Calculated properties

formula & symmetry & case & method & remark & result \\
\hline
TiCoNiGa (110) & F4̄3m, cubic & thickness t = 8.2 Å & AM05 & doubtful: it includes the strain energy of another functional's geometry & surface energy 2.13 J/m2 \\
FrAgF5 & C2/m & (100) surface, 13.3 Å film & PET-MAD-S 1.6 (machine-learned potential) & - & surface energy 0.16 J/m2 \\
Nb₂MoS₅Se & Cm, monoclinic & - & rev-vdW-DF2 & - & computed band gap 0.00 eV \\
IrPt₂Al₃ & I4/mmm, tetragonal & V_Al⁰ (next to 4 Al, 2 Ir and 6 Pt), 24-atom simulation cell & r2SCAN meta-GGA & - & density of states within about 0.4 eV of the Fermi level 0.209 states/eV per atom \\